Simulation summary

Calculations on cubic NaPF6 (Fm-3m, cubic) with DFT (PBE) yield a total magnetic moment per atom of 0.00 μ_B/atom. With r2SCAN meta-GGA, we obtain for rhombohedral CsCu3CdF12 (R-3m, rhombohedral) a total magnetic moment per atom of 0.00 μ_B/atom. Calculations on rhombohedral LaY2C (R-3m, rhombohedral) with DFT (PBE) yield a theoretical density of 5.11 g/cm³, a decomposition energy (negative if stable) of 55 meV atom⁻¹, a cohesive energy Ec of 5.30 eV per atom and a D(EF) of 1.03 per eV per atom. Calculations on tetragonal MgV2O4 (I41/a, tetragonal) with r2SCAN+U yield a theoretical density of 4.22 g/cm³ and a decomposition energy (negative if stable) of -37 meV atom⁻¹. Measurements on MgV2O4 (magnesiocoulsonite, spinel, Fd-3m) find a density of 4.31 g/cm³ (natural mineral).